We ran DFT (PBEsol) on hexagonal AuBa [P63/mmc] and found that its Debye temperature from elastic constants is 102.3 K.
When hexagonal ZnZr5 [P-62m] is calculated with DFT (PBEsol), the lowest zone-center optical phonon frequency (negative if imaginary) is 65.53 cm^-1.
When monoclinic YSeO3F [P21/m] (+0.75% uniaxial strain along [100]) is calculated with r2SCAN+D3(BJ)-ATM, the computed band-gap energy is 4.3 eV.
We ran DFT (PBEsol) on orthorhombic WNb [Cmme] and found that its room-temperature resistivity is 7 uOhm cm.